DFT results

1. amorphous In-Ga-Zn oxide (In:Ga:Zn = 5:1:3), O atom (bonded to 3 In; 3.20 Å from the defect) at interstitial H (charge +1; as a hydroxyl; nearest metals In at 2.6 Å, In at 2.6 Å, In at 2.7 Å, In at 2.7 Å and In at 2.8 Å): DFT-r2SCAN (remark: such values missed their lab check; a learned potential made the glass) ¹⁷O quadrupole coupling constant (C_Q) 5.21 MHz, asymmetry parameter η of the electric field gradient tensor 0.34
2. amorphous In-Ga-O with In:Ga = 1:2, O atom (bonded to 3 Ga at 1.88 to 1.96 Å), undefected host, quenched structure no. 3: DFT-r2SCAN (remark: such values missed their lab check; a learned potential made the glass) ¹⁷O quadrupole coupling constant (C_Q) 6.34 MHz, asymmetry parameter η of the electric field gradient tensor 0.31
3. amorphous In-Ga-O with In:Ga = 2:1, O atom (bonded to 1 In and 2 Ga; 2.76 Å from the defect) at an O vacancy (charge +2; the missing O was bonded to 2 In and 1 Ga; nearest metals Ga at 2.0 Å, In at 2.3 Å, In at 2.5 Å, Ga at 2.7 Å and In at 3.0 Å): LAK on r2SCAN geometries (remark: such values missed their lab check; a learned potential made the glass) ¹⁷O quadrupole coupling constant (C_Q) -3.81 MHz
4. amorphous mixed oxide of indium, gallium and zinc in the atomic proportions 1:2:1, O atom (neighbours Ga at 1.80 Å (which has 4 O), Ga at 1.97 Å (5 O), Zn at 2.03 Å (4 O), Zn at 2.49 Å (5 O); 2.17 Å from the defect) at an O vacancy (charge +2; the missing O was bonded to 2 Ga and 2 Zn; nearest metals Ga at 2.1 Å, Zn at 2.2 Å, Zn at 2.5 Å, Ga at 2.6 Å and Ga at 3.4 Å): LAK on r2SCAN geometries (remark: such values missed their lab check; a learned potential made the glass) ¹⁷O quadrupole coupling constant (C_Q) 4.06 MHz, asymmetry parameter η of the electric field gradient tensor 0.69
5. amorphous Ga-Zn-O with Ga:Zn = 5:1, O atom (bonded to 2 Ga and 1 Zn at 1.80 to 1.97 Å), undefected host, quenched structure no. 7: HSE06 on r2SCAN geometries (remark: such values missed their lab check; a learned potential made the glass) ¹⁷O quadrupole coupling constant (C_Q) 5.11 MHz
6. amorphous mixed oxide of indium, gallium and zinc in the atomic proportions 2:1:3, O atom (bonded to 1 In and 2 Zn at 1.87 to 2.05 Å), undefected host, quenched structure no. 7: HSE06 on r2SCAN geometries (remark: such values missed their lab check; a learned potential made the glass) ¹⁷O quadrupole coupling constant (C_Q) 5.77 MHz
7. amorphous In-Zn-O with In:Zn = 1:3, O atom (bonded to 1 In and 3 Zn at 1.95 to 2.48 Å), undefected host, quenched structure no. 7: HSE06 on r2SCAN geometries (remark: such values missed their lab check; a learned potential made the glass) ¹⁷O quadrupole coupling constant (C_Q) 4.44 MHz
8. amorphous Ga-Zn-O with Ga:Zn = 1:1, O atom (bonded to 3 Ga at 1.83 to 2.08 Å), undefected host, quenched structure no. 8: DFT-r2SCAN (remark: such values missed their lab check; a learned potential made the glass) ¹⁷O quadrupole coupling constant (C_Q) 4.47 MHz, asymmetry parameter η of the electric field gradient tensor 0.42